{"formula": "interstitial Ir atom in sp²-bonded a-BN", "case": "charge q = 0, average of all cells", "xc": "r2SCAN+rVV10 on r2SCAN geometries", "remark": "not checked against measurements; the glass is a bond-switching model; the guest binds to a flaw of the glass in some cells; the glass settles at the lowest site, which raises the barrier; a lower path may be missing", "overall barrier to travel 10 Å from the most stable position [eV]": 2.92}